Calculated properties

compound, symmetry, system, method, remark, result, experiment
TaRhPdZn, I-4m2, -, DFT-PBEsol, -, formation enthalpy -0.48 eV/atom, -
BeHg3S4, P-43m, -, HSEsol, -, m_e* 0.14 m₀, -
Hf3SiO8, I-42m, -, vdW-DF2, -, reciprocal of the direction-averaged inverse hole effective mass 2.433 m₀, -
Pt5PdZn4, P4/mmm, -, PET-OMat-S (machine-learned potential), -, cell volume per atom 14.8 Å³ per atom, -
Kr, Fm-3m, -, LDA (VWN), doubtful: it includes the strain energy of another functional's geometry, structural energy difference ΔE relative to the hcp phase -4.11 meV/atom, -
FeV2S4, C2/m, -, DFT-PBEsol, -, total magnetic moment per atom 0.09 μB per atom, -
MgGa2GeN4, Pmm2, cell parameters taken from MgGa2SnN4, mBJ, -, calculated minimum direct band gap 1.838 eV, -
BeZn5S4Te2, R3, -, DFT-PBEsol, -, m_e* 0.20 m₀, -
Fe5Co6Pb, Immm, cell parameters taken from Fe5Co6Ga, DFT-PBEsol, -, electronic density of states near the Fermi level (within about 0.4 eV) 0.959 states/eV per atom; spin polarisation near the Fermi level -61.05 %; maximum local spin moment 2.701 μ_B, -
C18H4Cl4As4S4, P-1, -, DFT (LDA), -, cell volume per atom 14.6 Å³ per atom, -
Hf2PdSi2, C2/m, -, DFT-PBEsol, without LO-TO splitting, top zone-centre optical mode 465 cm-1, -
C6Al2Cl10N2Se4, P-1, -, DFT (LDA), -, calculated E_gap 0.63 eV, -
PbZrO3, Amm2, shear strain of +1.5% between the [100] and [010] directions, RS-DDH+SOC, -, calculated E_gap 3.69 eV, -
Cr4AlGa, Cmmm, -, DFT-PBEsol, -, cell volume per atom 12.1 Å³ per atom, -
Ba2Ca2PBiS, I4mm, -, SOGGA, -, cell volume per atom 32.2 Å³ per atom, -
C16H11N3, P-1, at 1 GPa, HSE06+D3, -, lattice parameter a 8.325 Å; unit cell dimension b 8.456 Å; lattice parameter c 8.725 Å; volumetric mass density 1.494 g/cm^3; average distance from each atom to its closest neighbor 1.158 Å; shortest bond length from H to its first coordination sphere 1.077 Å, -
Mg3Zn3Se4Te2, P3m1, -, PET-OMAD-S (machine-learned potential), without LO-TO splitting, top zone-centre optical mode 299 cm-1, -
CsRb2RhO4, I-4m2, -2% uniaxial deformation along [001], DFT-r2SCAN, -, cell volume per atom 20.4 Å³ per atom, -
RbV2S2O, P4/mmm, -, DFT (LDA), -, total magnetic moment per atom 0.00 μB per atom, -
W2Pt4Ni3, C2/m, -1.2% uniaxial deformation along [100], DFT-PBEsol, -, cell volume per atom 13.5 Å³ per atom, -
Cu3AsS3Se, Cm, -, DFT-HSE06, doubtful, calculated E_gap 0.47 eV, -
CdSiN2, I-42d, +2.4% biaxial strain in the (001) plane, DD-r2SCANH, -, calculated minimum direct band gap 3.896 eV, -
C16H6F4N2O2, P21/c, P = 4 GPa, r2SCAN+D3(BJ), doubtful, reciprocal of the direction-averaged inverse hole effective mass 3.012 m₀, -
SiSe2, P-3m1, -, rev-vdW-DF2, -, calculated E_gap 0.32 eV, SiSe2 (phase not stated): band gap 2.4 eV